β-Si3N4(10-10) with 4.5 NH2 and 4.5 NH per nm², band of the rock of NH2 bonded to Si (6 modes per cell), 1.3 nm² cell / r2SCAN+rVV10 (remark: not checked against measurements) / infrared intensity per cell for polarization perpendicular to the surface 2.9 km/mol
clean Si(100)-p(2×2) with buckled dimers, band of the Si-Cl stretch of Cl bonded to Si (mixed with the motion of the slab's own bonds; one mode per cell) at the reacting site after the step MoO2Cl2 → MoO2Cl* + Cl*, 1.2 nm² cell / PBEsol (remark: not checked against measurements; the product may have lower forms) / infrared intensity per cell for polarization perpendicular to the surface 12 km/mol